PET-OMAD-S (machine-learned potential) run on Pb4CdSe3Te2 (Cm) finished: shear modulus (Hill average) = 22.92 GPa, Young's modulus (Hill average) = 59.45 GPa, Poisson's ratio (Hill average) = 0.297, longitudinal speed of sound in a polycrystal = 3.106 km/s, transverse speed of sound in a polycrystal = 1.670 km/s, elastic Debye temperature = 180.8 K
DFT (LDA) run on tetragonal copper(I) tetraiodomercurate(II) finished: shear modulus (Hill average) = 10.22 GPa, Young's modulus (Hill average) = 27.98 GPa, elastic constant C11 = 48.75 GPa, elastic constant C12 = 37.67 GPa, elastic constant C13 = 30.52 GPa
PET-OMat-S (machine-learned potential) run on Pb4SSe2Te (Pmmm) finished: shear modulus (Hill average) = 21.60 GPa, Young's modulus (Hill average) = 55.76 GPa, Poisson's ratio (Hill average) = 0.291, longitudinal speed of sound in a polycrystal = 3.070 km/s, transverse speed of sound in a polycrystal = 1.667 km/s, elastic Debye temperature = 177.0 K
MACE-MPA-0 (machine-learned potential) run on RuAl5 (Amm2) finished: shear modulus (Hill average) = 34.33 GPa, Young's modulus (Hill average) = 93.49 GPa
SevenNet-0 (machine-learned potential) run on cubic germanium selenide finished: shear modulus (Hill average) = 39.26 GPa, Young's modulus (Hill average) = 97.50 GPa, elastic constant C11 = 180.9 GPa, elastic constant C12 = 3.89 GPa, elastic constant C44 = 21.16 GPa, Poisson's ratio (Hill average) = 0.242
PET-OMAD-S (machine-learned potential) run on Li2AgPb (F-43m) finished: shear modulus (Hill average) = 15.52 GPa, Young's modulus (Hill average) = 41.66 GPa, elastic constant C11 = 49.04 GPa, elastic constant C12 = 41.53 GPa, elastic constant C44 = 35.70 GPa, Poisson's ratio (Hill average) = 0.342
MACE-MPA-0 (machine-learned potential) run on CsMn2B2 (I4/mmm) finished: shear modulus (Hill average) = 26.01 GPa, Young's modulus (Hill average) = 63.97 GPa, elastic constant C11 = 118.3 GPa, elastic constant C12 = 0.17 GPa, elastic constant C13 = 9.49 GPa, elastic constant C33 = 82.89 GPa
SevenNet-l3i5 (machine-learned potential) run on CuScGaO4 (R3m) finished: shear modulus (Hill average) = 44.12 GPa, Young's modulus (Hill average) = 121.5 GPa, elastic constant C11 = 237.9 GPa, elastic constant C12 = 137.1 GPa, elastic constant C13 = 132.8 GPa, elastic constant C33 = 205.7 GPa